DFT-PBEsol run on LaScZn4 (space group P6/mmm) finished: lowest optical phonon at the zone centre (negative if imaginary) = 61.08 cm⁻¹, resistivity from phonons at 300 K (in the basal plane) = 60.86 μΩ cm, resistivity from phonons at 300 K (along c) = 83.37 μΩ cm, electron-phonon coupling constant λ = 0.762, electrons' mean free path at 300 K = 2.703 nm
DFT (LDA) run on Sn2ZnY (space group P4/nmm) finished: density of states within about 0.2 eV of the Fermi level = 0.394 states/eV per atom
evGW0@r2SCAN run on BaCN2 (space group R-3m) finished: computed smallest direct gap = 5.808 eV
BEEF-vdW run on Al2NiMo (space group Fm-3m) finished: bulk modulus = 155 GPa
GFN1-xTB (tight binding) run on Ga2InP2As (space group I-4m2), +3.6% biaxial strain in the (001) plane finished: energy relative to the unstrained cell = 16.01 meV/atom, mean in-plane stress, positive in tension = 2.896 GPa
SevenNet-l3i5 (machine-learned potential) run on Ti4WRu3 (space group P4/mmm) finished: shear modulus (Hill average) = 52.36 GPa, Young's modulus (Hill average) = 145.6 GPa, elastic constant C11 = 315.2 GPa, elastic constant C12 = 180.3 GPa, elastic constant C13 = 178.4 GPa, elastic constant C33 = 286.7 GPa
DFT (LDA) run on Sn2SrS3 (space group I4/mmm) finished: volume = 24 Å³ per atom
DFT-PBEsol run on Ba2S3 (space group P-1) finished: highest zone-centre vibration of the computed cell = 260.1 cm⁻¹
PET-OMAD-S (machine-learned potential) run on L12 titanium trialuminide (space group Pm-3m), +0.5% uniaxial strain along [110] finished: lowest optical phonon at the zone centre (negative if imaginary) = 249.2 cm⁻¹
r2SCAN+rVV10 run on Si3Te4 (space group R-3m) finished: volume = 26 Å³ per atom
DFT-PBEsol run on Zr3CoNi2Si3 (space group P-62m) finished: density of states within about 0.2 eV of the Fermi level = 0.552 states/eV per atom, shear modulus (Hill average) = 87.09 GPa, Young's modulus (Hill average) = 224.9 GPa, elastic constant C11 = 277.8 GPa, elastic constant C12 = 106.0 GPa, elastic constant C13 = 148.3 GPa
DFT-HSE06 run on IrRu7 (space group Fm-3m), on the lattice of IrPt7 finished: density of states within about 0.2 eV of the Fermi level = 0.929 states/eV per atom
DFT-r2SCAN run on Pb3ZrSr4O12 (space group P-1), +1.6% biaxial strain in the (010) plane finished: computed smallest direct gap = 1.553 eV
MACE-MPA-0 (machine-learned potential) run on Pb3V2NbMg6 (space group C2/m) finished: bulk modulus = 55 GPa
DFT-r2SCAN run on Al5ScN6 (space group P3m1) finished: volume = 11 Å³ per atom
LAK run on Ba2ScHfO6 (space group Fm-3m) finished: density of states within about 0.2 eV of the Fermi level = 0.690 states/eV per atom